Computed values

Q: What does HSE06@PBE give for Pb2CaMoO6 [Fm-3m]?
A: The calculated band gap is 3.51 eV.

Q: What does LDA give for beta-GaS [P63/mmc] (-1.5% biaxial strain in the (0001) plane) (remark: without LO-TO splitting)?
A: The highest phonon wavenumber at q = 0 (without LO–TO splitting) is 379 cm^-1.
When unstrained GaS (β, P63/mmc) is measured, the highest zone-centre phonon is 360.6 cm⁻¹ (single crystal, 298 K, A1g, highest Raman-active mode, Raman scattering).